DFT results

* amorphous silicon yttrium aluminum oxynitride (Si₀.₆₈Y₀.₂Al₀.₁₂O₀.₅₆₆N₀.₈₄₉): r2SCAN+rVV10 (remark: a learned potential made the glass) density 3.44 g/cm³